Simulation summary

With rev-vdW-DF2 with spin-orbit coupling, we obtain for 3R-stacked bilayer MoSe₂ (AbA BcB) (sites labeled bottom to top, uppercase for anions, carriers induced equally by top and bottom gates, Fermi-Dirac occupations at 300 K, frozen geometry) (remark: not checked against measurements; rough if the carriers fill a light pocket) a Fermi level minus the valence band maximum with 3×10¹³ holes per cm² of -43 meV, a Fermi level minus the valence band maximum with 1×10¹³ holes per cm² of 5 meV, a Fermi level minus the valence band maximum with 0.3×10¹³ holes per cm² of 42 meV, a Fermi level minus the conduction band minimum with 0.3×10¹³ electrons per cm² of -62 meV, a Fermi level minus the conduction band minimum with 1×10¹³ electrons per cm² of -29 meV and a Fermi level minus the conduction band minimum with 3×10¹³ electrons per cm² of 6 meV.
Calculations on a van der Waals stack of 4 MoS₂ monolayers arranged as AbA/BcB/AbA/BcB (sites labeled bottom to top, uppercase for anions, carriers induced equally by top and bottom gates, Fermi-Dirac occupations at 300 K, frozen geometry) with LDA (remark: not checked against measurements; rough if the carriers fill a light pocket) yield a Fermi level minus the valence band maximum with 3×10¹³ holes per cm² of -96 meV, a Fermi level minus the valence band maximum with 1×10¹³ holes per cm² of -24 meV, a Fermi level minus the valence band maximum with 0.3×10¹³ holes per cm² of 20 meV, a Fermi level minus the conduction band minimum with 0.3×10¹³ electrons per cm² of -70 meV, a Fermi level minus the conduction band minimum with 1×10¹³ electrons per cm² of -37 meV and a Fermi level minus the conduction band minimum with 3×10¹³ electrons per cm² of -3 meV.
Calculations on a 3-layer stack of H-MoTe2 in AbA BcB CaC stacking (sites labeled bottom to top, uppercase for anions, carriers induced equally by top and bottom gates, Fermi-Dirac occupations at 300 K, frozen geometry) with rev-vdW-DF2 with spin-orbit coupling (remark: not checked against measurements; rough if the carriers fill a light pocket) yield a Fermi level minus the valence band maximum with 3×10¹³ holes per cm² of -34 meV, a Fermi level minus the valence band maximum with 1×10¹³ holes per cm² of 0 meV, a Fermi level minus the valence band maximum with 0.3×10¹³ holes per cm² of 31 meV, a Fermi level minus the conduction band minimum with 0.3×10¹³ electrons per cm² of -66 meV, a Fermi level minus the conduction band minimum with 1×10¹³ electrons per cm² of -33 meV and a Fermi level minus the conduction band minimum with 3×10¹³ electrons per cm² of 2 meV.
With r2SCAN+rVV10, we obtain for a 4-layer stack of BN in Ab Bc Ca Ab stacking (sites labeled bottom to top, uppercase for anions, carriers induced equally by top and bottom gates, Fermi-Dirac occupations at 300 K, frozen geometry) (remark: not checked against measurements; rough if the carriers fill a light pocket) a Fermi level minus the valence band maximum with 3×10¹³ holes per cm² of 1 meV, a Fermi level minus the valence band maximum with 1×10¹³ holes per cm² of 29 meV and a Fermi level minus the valence band maximum with 0.3×10¹³ holes per cm² of 56 meV.
Calculations on a 3-monolayer-thick WS₂ film stacked AbA/BcB/AbA (sites labeled bottom to top, uppercase for anions, carriers induced equally by top and bottom gates, Fermi-Dirac occupations at 300 K, frozen geometry) with r2SCAN+rVV10 (remark: not checked against measurements; rough if the carriers fill a light pocket) yield a Fermi level minus the valence band maximum with 3×10¹³ holes per cm² of -94 meV, a Fermi level minus the valence band maximum with 1×10¹³ holes per cm² of -21 meV, a Fermi level minus the valence band maximum with 0.3×10¹³ holes per cm² of 22 meV, a Fermi level minus the conduction band minimum with 0.3×10¹³ electrons per cm² of -62 meV, a Fermi level minus the conduction band minimum with 1×10¹³ electrons per cm² of -25 meV and a Fermi level minus the conduction band minimum with 3×10¹³ electrons per cm² of 16 meV.
Calculations on a parallel bilayer of WS2 on MoS2 in AbA CaC stacking (sites lettered from the bottom, anions in capitals, strained to a common lattice, doped by two symmetric gates, carriers at 300 K, atoms held fixed) with rev-vdW-DF2 (remark: not checked against measurements; rough if the carriers fill a light pocket) yield a Fermi level minus the valence band maximum with 3×10¹³ holes per cm² of -69 meV, a Fermi level minus the valence band maximum with 1×10¹³ holes per cm² of -9 meV, a Fermi level minus the valence band maximum with 0.3×10¹³ holes per cm² of 31 meV, a Fermi level minus the conduction band minimum with 0.3×10¹³ electrons per cm² of -38 meV, a Fermi level minus the conduction band minimum with 1×10¹³ electrons per cm² of -9 meV and a Fermi level minus the conduction band minimum with 3×10¹³ electrons per cm² of 8 meV.
Calculations on a 3-layer stack of WSe2 in AbA CaC AbA stacking (sites lettered from the bottom, anions in capitals, doped by two symmetric gates, carriers at 300 K, atoms held fixed) with rev-vdW-DF2 with spin-orbit coupling (remark: not checked against measurements; rough if the carriers fill a light pocket) yield a Fermi level minus the valence band maximum with 3×10¹³ holes per cm² of -65 meV, a Fermi level minus the valence band maximum with 1×10¹³ holes per cm² of -15 meV, a Fermi level minus the valence band maximum with 0.3×10¹³ holes per cm² of 25 meV, a Fermi level minus the conduction band minimum with 0.3×10¹³ electrons per cm² of -43 meV, a Fermi level minus the conduction band minimum with 1×10¹³ electrons per cm² of -6 meV and a Fermi level minus the conduction band minimum with 3×10¹³ electrons per cm² of 39 meV.
With r2SCAN+rVV10, we obtain for an R-stacked MoSe₂(top)/WSe₂(bottom) bilayer in the AbA CaC registry (anions in capital letters, lowest plane first, strained to remove the lattice mismatch, gate-doped equally from both sides, carrier distribution at 300 K, atoms not allowed to move) (remark: not checked against measurements; rough if the carriers fill a light pocket) a Fermi level minus the valence band maximum with 3×10¹³ holes per cm² of -49 meV, a Fermi level minus the valence band maximum with 1×10¹³ holes per cm² of 2 meV, a Fermi level minus the valence band maximum with 0.3×10¹³ holes per cm² of 40 meV, a Fermi level minus the conduction band minimum with 0.3×10¹³ electrons per cm² of -34 meV, a Fermi level minus the conduction band minimum with 1×10¹³ electrons per cm² of 1 meV and a Fermi level minus the conduction band minimum with 3×10¹³ electrons per cm² of 24 meV.